DFT results

| Formula | Symmetry | Method | Remark | Hole mass (harmonic mean over directions) [m_e] |
|---|---|---|---|---|
| CdZn₂PbSSe₃ | Pmm2 | BLYP | doubtful | 0.781 |
| PbSnLa₂Cs₂F₁₂ | P3 | PBEsol | doubtful | 5.420 |